Crystal  System  Method  Remark  Q_B(V) at the TS of the lowest-E_a hop [e]  V_Bader(V) at the lowest-barrier saddle point [Å3]  Magnetic moment of V at the saddle point of the jump with the lowest migration barrier [μ_B]  NN distance of V (saddle point, lowest-barrier hop) [angstrom]
V atom dissolved interstitially in amorphous Pd₈₀Si₂₀  relaxation started from the biggest holes in the network, averaged over sites  DFT-r2SCAN  a learned potential made the glass  1.26  10.0  1.60  2.38